Simulation summary

According to DFT-r2SCAN, Pb2HfTiO6 (lead hafnium titanium oxide) (space group I4mm) has a formation enthalpy of -2.71 eV per atom.
According to SevenNet-0 (machine-learned potential), HfW2ZrN2 (hafnium tungsten zirconium nitride) (space group P4mm) (remark: doubtful: it relaxed to a cell whose proportions differ from the given one's by over 8%) has a formation enthalpy of -0.50 eV per atom.
According to rev-vdW-DF2, Cd7S2Se5 (space group R3m) has a formation enthalpy of -0.62 eV per atom.
At the DFT-PBE level, WCoNiPdSi8 (space group R3m) shows a formation enthalpy of -0.21 eV per atom.
Measurements on MnS2 (Pa-3) find a formation enthalpy of -223.9 kJ/mol (298 K). According to DFT-r2SCAN, MnS2 (manganese sulfide) (space group Pnnm) (remark: not the ground state; doubtful: it includes the strain energy of another functional's geometry) has a formation enthalpy of -0.56 eV per atom.
At the SCAN level, LiInSe2 (space group I4/mcm) (remark: doubtful: it includes the strain energy of another functional's geometry) shows a formation enthalpy of -0.83 eV per atom.
According to DFT-PBEsol, TaMo2N3 (space group P63/mmc) has a formation enthalpy of -0.80 eV per atom.
At the DFT-PBE level, Au5CuSn6 (space group P-3m1) shows a formation enthalpy of -0.17 eV per atom.
According to DFT-PBEsol, Pb3SnTi2O9 (lead tin titanium oxide) (space group Pmm2) has a formation enthalpy of -2.08 eV per atom.
According to PET-OMat-S (machine-learned potential), BaSrCd4Sb4 (barium strontium cadmium antimonide) (space group P2/m) has a formation enthalpy of -0.52 eV per atom.
At the DFT-PBEsol level, TaSnS8 (space group P422) (remark: doubtful: it includes the strain energy of another functional's geometry) shows a formation enthalpy of -0.36 eV per atom.
At the DFT-PBEsol level, SrAl2HfO6 (space group I-42m) shows a formation enthalpy of -3.07 eV per atom.
According to MACE-MPA-0 (machine-learned potential), In6Se (indium selenide) (space group R-3m) has a formation enthalpy of 0.04 eV per atom.
According to DFT-PBE, LaScAl2O6 (space group P4/mmm) has a formation enthalpy of -3.08 eV per atom.
At the vdW-DF-cx level, CoAuSn8 intermetallic (space group C222) shows a formation enthalpy of -0.07 eV per atom.
According to DFT-PBE, Li2BaSi4 (space group Ima2) has a formation enthalpy of -0.22 eV per atom.
At the DFT-PBE level, CaZn3O4 (calcium zinc oxide) (space group Pm) shows a formation enthalpy of -1.76 eV per atom.
At the DFT-r2SCAN level, NaAuBr2 (sodium gold bromide) (space group R-3m) shows a formation enthalpy of -0.87 eV per atom.
According to PBE+SOC, SnBiSbTe4 (space group I-4m2) (remark: doubtful: it includes the strain energy of another functional's geometry) has a formation enthalpy of -0.09 eV per atom.
At the PBE+SOC level, SiSn (space group P63mc) (remark: doubtful: it includes the strain energy of another functional's geometry) shows a formation enthalpy of 0.18 eV per atom.
At the DFT-PBEsol level, Ba2ZrSnO6 (barium zirconium tin oxide) (space group Fm-3m) shows a formation enthalpy of -2.91 eV per atom.
At the DFT-PBE level, SnPbS4 (tin lead sulfide) (space group P3m1) (remark: doubtful: it includes the strain energy of another functional's geometry) shows a formation enthalpy of -0.13 eV per atom.
At the DFT-r2SCAN level, V2AgO4 (space group I41/amd) (spins ferromagnetic) (remark: doubtful: it includes the strain energy of another functional's geometry) shows a formation enthalpy of -2.06 eV per atom.
At the DFT-PBEsol level, InGa2Sb3 (indium gallium antimonide) (space group R3) shows a formation enthalpy of -0.08 eV per atom.
At the DFT-PBEsol level, KRbInCuCl6 (space group F-43m) shows a formation enthalpy of -1.36 eV per atom.
At the PET-MAD-S 1.6+D3(BJ) (machine-learned potential) level, SnGeS3Se (space group P3m1) shows a formation enthalpy of -0.39 eV per atom.
According to RPBE, TaTi3N4 (tantalum titanium nitride) (space group P-3m1) (remark: doubtful: it includes the strain energy of another functional's geometry) has a formation enthalpy of -1.10 eV per atom.
At the DFT-PBE level, AgPtCu6 intermetallic (space group P-6m2) shows a formation enthalpy of -0.03 eV per atom.
At the SevenNet-0 (machine-learned potential) level, NiCuZn4 intermetallic (space group P6/mmm) shows a formation enthalpy of -0.12 eV per atom.
At the SevenNet-0 (machine-learned potential) level, SnTi3Se8 (space group P-4) shows a formation enthalpy of -0.81 eV per atom.
According to revPBE, WMoSe4 (tungsten molybdenum selenide) (space group P-6m2) (remark: doubtful: it includes the strain energy of another functional's geometry) has a formation enthalpy of -0.54 eV per atom.
According to SevenNet-0 (machine-learned potential), HfNbN2 (space group P-6m2) has a formation enthalpy of -1.41 eV per atom.